Calculated properties

gas-phase ligand exchange Ru(C2H5)Cp(CO)2 + Al(CH3)3 → Ru(C2H5)(CH3)(CO)2 + Al(CH3)2Cp by ωB97X-V => distance between the newly bonded Ru and C atoms in the first product 2.07 Å, Ru–C Mayer bond order in the first product (new bond) 1.06, Hirshfeld charge of Ru in the first product 0.33 e
reactant complex of the gas-phase reaction Ru(C2H5)Cp(CO)2 + Si(O)(OSiH3)2 → Ru(OSi(OSiH3)2(CH2CH3))Cp(CO)2, singlet; second reactant: a molecular model of a silanone, which is an Si=O; surface modeled: silica by ωB97X-D3(BJ) => Ru–C separation for the bond that undergoes scission in the reaction 2.13 Å, Ru-C Mayer bond order (bond broken by the reaction) 0.90, r_Ru–O (bond formed during the reaction) 3.94 Å, bond order (Mayer) of the Ru–O bond formed on going from reactants to products 0.00, r_Si–C (bond formed during the reaction) 5.41 Å, bond order (Mayer) of the Si–C bond formed on going from reactants to products 0.00